PBE+D3(BJ) run on W2Mo2SeTe7 (space group Pm, no. 6), -1% isotropic strain within the (001) plane finished: near-Fermi-level density of states (DOS, window half-width ≈ 0.4 eV) = 0.309 states/eV per atom, energy relative to the unstrained structure = 1.971 meV/atom, mean in-plane stress (negative in compression) = -1.435 GPa
DFT (LDA) run on YScSi2O7 (space group C2, no. 5), +3.6% isotropic strain within the (001) plane finished: calculated VBM–CBM gap = 4.23 eV
rVV10 run on Sc2Ge2Te5 (space group P-3m1, no. 164), -3% isotropic strain within the (0001) plane (remark: without LO-TO splitting) finished: top zone-centre optical mode = 244 1/cm
DFT (LDA) run on SnZnO2 (space group P4mm, no. 99) finished: hole eff. mass (directional harmonic avg.) = 1.063 mₑ
PW91 run on IrCo3 (space group Pm-3m, no. 221) finished: total magnetic moment per atom = 0.98 μB/atom
DFT-PBEsol run on In2SiGeO7 (space group Cm), +0.8% uniaxial strain along [001] finished: longest O bond length in the first coordination shell = 1.762 Å, mean transverse normal strain = -0.278 %
SevenNet-0 (machine-learned potential) run on Mn3RhN (space group Pm-3m, no. 221), +2.4% isotropic strain within the (001) plane finished: energy relative to the unstrained structure = 6.549 meV/atom, mean in-plane stress (negative in compression) = 4.059 GPa
DFT-PBEsol run on Ge2Sb2SeTe4 (space group Cm, no. 8), biaxially strained by -4.5% in the (010) plane, cell otherwise fixed (remark: doubtful) finished: energy relative to the unstrained structure = 40.73 meV/atom